Computed values

## O$_2$Sn (No. 137)
DFT (LDA) results
hole mass (harmonic mean over directions): 0.992 m_e

## Al3GaN4 (P3m1), at 3 GPa
DFT-PBE results
hole mass (harmonic mean over directions): 0.785 m_e

## LiBiV4O12 (P-1)
DFT-PBEsol results
hole mass (harmonic mean over directions): 1.002 m_e

## Mg4GeSiO8 (P3m1), -0.8% uniaxial strain along [0001]
DFT (r2SCAN) results
hole mass (harmonic mean over directions): 3.697 m_e
energy relative to the unstrained cell: 0.765 meV/atom
uniaxial stress, positive in tension: -2.595 GPa

## Ge$_5$Si$_4$Sn (No. 119), +1.5% equibiaxial strain in (001)
GFN1-xTB (tight binding) results
remark: doubtful: the gap is so narrow that the bands may be inverted
hole mass (harmonic mean over directions): 0.138 m_e

## AsBiGe$_2$Te$_5$ (No. 156)
r2SCAN+rVV10 results
hole mass (harmonic mean over directions): 0.046 m_e

## Al$_2$Ga$_3$InN$_6$ (No. 8), +2% strain along the [010] axis, no transverse cell relaxation
DFT-PBEsol results
hole mass (harmonic mean over directions): 0.506 m_e
energy relative to the unstrained cell: 4.426 meV/atom
uniaxial stress, positive in tension: 6.169 GPa

## Al$_2$GaInO$_6$ (No. 146), -3.6% equibiaxial strain in (0001)
PBE+D3(BJ) results
hole mass (harmonic mean over directions): 2.041 m_e
energy relative to the unstrained cell: 41.21 meV/atom
mean in-plane stress, positive in tension: -19.42 GPa

## AlGaInN$_5$Sc$_2$ (No. 8), +3% equibiaxial strain in (001)
DFT-PBE results
hole mass (harmonic mean over directions): 0.754 m_e
energy relative to the unstrained cell: 21.04 meV/atom
mean in-plane stress, positive in tension: 9.637 GPa

## Mg$_3$O$_8$Zn$_5$ (No. 6)
PW91 results
hole mass (harmonic mean over directions): 0.768 m_e

## O$_6$Si$_2$Sn (No. 21), at the lattice parameters of GeSi$_2$O$_6$
DFT-PBE results
remark: doubtful
hole mass (harmonic mean over directions): 2.078 m_e

## Al$_4$AsP$_3$ (No. 160), +1.5% shear, axes [0001] and [11$\bar{2}$0]
DFT (r2SCAN) results
hole mass (harmonic mean over directions): 0.360 m_e